{"formula": "orthorhombic Co2GeHf", "sg": "Pnma", "xc": "DFT-r2SCAN", "shear modulus μ [GPa]": 67, "E-modulus [GPa]": 177}
{"formula": "triclinic O33Ru10Sr11", "sg": "P-1", "xc": "DFT-r2SCAN", "shear modulus μ [GPa]": 81, "E-modulus [GPa]": 208}
{"formula": "orthorhombic Mn3Pd5", "sg": "Cmmm", "xc": "DFT-r2SCAN", "shear modulus μ [GPa]": 63, "E-modulus [GPa]": 166}
{"formula": "trigonal Ba6Hf4IrO36Ta7Tl6", "sg": "P3m1", "xc": "DFT-r2SCAN", "shear modulus μ [GPa]": 108, "E-modulus [GPa]": 271}
{"formula": "orthorhombic AgSbTe", "sg": "Pnma", "xc": "r2SCAN+rVV10", "shear modulus μ [GPa]": 9, "E-modulus [GPa]": 26}
{"formula": "rhombohedral CrFe2O6", "sg": "R3m", "xc": "r2SCAN+U", "shear modulus μ [GPa]": 38, "E-modulus [GPa]": 102}
{"formula": "monoclinic H3Pr", "sg": "C2/m", "xc": "DFT-PBEsol", "shear modulus μ [GPa]": 35, "E-modulus [GPa]": 92}
{"formula": "cubic Ca3InSbTe3", "sg": "Pm-3m", "xc": "r2SCAN+rVV10", "shear modulus μ [GPa]": 18, "E-modulus [GPa]": 47}
{"formula": "monoclinic B11PSi2", "sg": "Cm", "xc": "DFT-r2SCAN", "shear modulus μ [GPa]": 172, "E-modulus [GPa]": 393}
{"formula": "Ni7O8", "sg": "Cmmm", "xc": "r2SCAN+U", "shear modulus μ [GPa]": 88, "E-modulus [GPa]": 227}
{"formula": "cubic MnTa", "sg": "Pm-3m", "xc": "DFT-PBEsol", "shear modulus μ [GPa]": 117, "E-modulus [GPa]": 306}
{"formula": "rhombohedral MgSe2V", "sg": "R-3m", "xc": "DFT-r2SCAN", "shear modulus μ [GPa]": 48, "E-modulus [GPa]": 118}
{"formula": "cubic Co2Mg3", "sg": "P4132", "xc": "DFT-r2SCAN", "shear modulus μ [GPa]": 33, "E-modulus [GPa]": 87}
{"formula": "cubic MgO4Tl2", "sg": "Fd-3m", "xc": "DFT-r2SCAN", "shear modulus μ [GPa]": 43, "E-modulus [GPa]": 116}
{"formula": "hexagonal AlPtY", "sg": "P-6m2", "xc": "DFT-r2SCAN", "shear modulus μ [GPa]": 31, "E-modulus [GPa]": 86}
{"formula": "KMn2H5", "sg": "Cmmm", "xc": "DFT-r2SCAN", "shear modulus μ [GPa]": 30, "E-modulus [GPa]": 72}
{"formula": "tetragonal CrMoNi6", "sg": "P4/mmm", "xc": "DFT-r2SCAN", "shear modulus μ [GPa]": 106, "E-modulus [GPa]": 273}
{"formula": "tetragonal CoPd5S2Zn", "sg": "I-4m2", "xc": "DFT-r2SCAN", "shear modulus μ [GPa]": 45, "E-modulus [GPa]": 119}
{"formula": "orthorhombic B2CLiN", "sg": "Pnma", "xc": "DFT-r2SCAN", "shear modulus μ [GPa]": 168, "E-modulus [GPa]": 410}
{"formula": "monoclinic BaO17V10", "sg": "C2/c", "xc": "r2SCAN+U", "shear modulus μ [GPa]": 90, "E-modulus [GPa]": 230}
{"formula": "Tm2S3", "sg": "Ia-3", "xc": "DFT-r2SCAN", "shear modulus μ [GPa]": 31, "E-modulus [GPa]": 82}
{"formula": "trigonal B27Li4Mo4Nb4W", "sg": "P31m", "xc": "DFT-r2SCAN", "shear modulus μ [GPa]": 244, "E-modulus [GPa]": 559}
{"formula": "hexagonal Au3CuLa3Pt2", "sg": "P-62m", "xc": "DFT-r2SCAN", "shear modulus μ [GPa]": 29, "E-modulus [GPa]": 79.1}
{"formula": "rhombohedral Fe2GaGe7Mg11Mn7O40RhTi", "sg": "R3m", "xc": "r2SCAN+U", "shear modulus μ [GPa]": 87, "E-modulus [GPa]": 223}
{"formula": "CrVO4-type GaO4P", "xc": "DFT-r2SCAN", "shear modulus μ [GPa]": 83, "E-modulus [GPa]": 203}
{"formula": "rhombohedral MgN2V", "sg": "R-3m", "xc": "DFT-PBEsol", "shear modulus μ [GPa]": 168, "E-modulus [GPa]": 403}
{"formula": "orthorhombic MnO4Ti", "sg": "Pmn21", "xc": "r2SCAN+U", "shear modulus μ [GPa]": 125, "E-modulus [GPa]": 318}
{"formula": "rhombohedral Mg3O6Se", "sg": "R-3", "xc": "DFT-r2SCAN", "shear modulus μ [GPa]": 89, "E-modulus [GPa]": 222}
{"formula": "MgMn3Al2Ge2", "sg": "P-4m2", "xc": "DFT-r2SCAN", "shear modulus μ [GPa]": 44, "E-modulus [GPa]": 109}
{"formula": "orthorhombic MnP", "sg": "Pnma", "xc": "DFT-r2SCAN", "shear modulus μ [GPa]": 116, "E-modulus [GPa]": 256}
{"formula": "hexagonal FeMn3Ti2", "sg": "P63/mmc", "xc": "DFT-r2SCAN", "shear modulus μ [GPa]": 90, "E-modulus [GPa]": 216}
{"formula": "monoclinic B2H7Li", "sg": "C2", "xc": "DFT-r2SCAN", "shear modulus μ [GPa]": 5, "E-modulus [GPa]": 12}